Compound; Space group; Case; Method; Computed lowest direct band-gap energy E_dir [eV]
CdZnS2; Pmc21; (010) surface, 6.9 Å film; evGW0@PBEsol; 3.940